Calculated properties

an N vacancy near the heterointerface of Al0.25Ga0.75N grown pseudomorphically on GaN(0001) (GaN (0001) Ga-face against Al0.25Ga0.75N, interface 1, 6.0 Å into Al0.25Ga0.75N, site bonded to 1 Al + 3 Ga) was studied in HSE (remark: one site in one model), where its net spin moment (charge state +2) equals 1 μB, its shortest distance across the vacancy, Ga-Ga (charge state +2) equals 3.48 Å and its largest Hirshfeld spin of one atom, on Ga (charge state +2) equals 0.15 μB.

S on Mo's site in free-standing monolayer MoS2 (2H) under 4% biaxial tension was studied in HSE (remark: such sites, shapes and spins missed their lab check), where its net spin moment (charge +1) equals 1 μB, its net spin moment (charge 0) equals 0.0 μB and its net spin moment (charge -1) equals 1 μB.

Within HSE, H interstitial near the Si(110) interface with SiO2 (depth 0.0 Å in Si (interface 2), bonded to 1 O in charge state +1 and to 1 Si in charge state -1) (remark: one site in one model) is found to have a net spin moment (charge state -1) of 0.00 μB, a length of the H atom's shortest bond, to Si (charge state -1) of 1.519 Å and an intrinsic atomic orbital (IAO) charge of the H atom (charge state -1) of -0.17 e.

lithium ad-atom on a free-standing InSe sheet one layer thick was studied in HSE (remark: such sites, shapes and spins missed their lab check), where its net spin moment (charge +1) equals 0.0 μB, its distance from the Li atom to its nearest neighbour, Se (charge +1) equals 2.60 Å, its height of the Li atom above the sheet's outer atomic plane (charge +1) equals 1.23 Å, its Bader charge of the Li atom (charge +1) equals 0.91 e, its net spin moment (charge -1) equals 0.0 μB and its distance from the Li atom to its nearest neighbour, Se (charge -1) equals 2.44 Å.